With LAK on r²SCAN geometries, we obtain for an O atom (bonded to 3 In and 1 Ga; to 2 In and 1 Ga without the defect; 3.49 Å from the defect) at interstitial H (charge +1; as a hydroxyl; nearest metals Zn at 2.4 Å, Ga at 2.5 Å, Ga at 2.6 Å, In at 2.8 Å and In at 3.0 Å) in low-density amorphous InGaZnO4 (4.75 g/cm³) (remark: such values missed their lab check; a learned potential made the glass; includes a lasting rearrangement of the glass) a ¹⁷O quadrupolar coupling constant C_Q of -2.87 MHz. Calculations on Al(CH2CHCH2)(CH3)* dissociation into Al(CH2CHCH2)* and CH3* on the Al/Co-terminated CoAl(110) surface with RPBE//rev-vdW-DF2 (remark: this method puts whole depositions too far uphill) yield an energy change of the surface reaction, each species adsorbed on its own of 0.41 eV.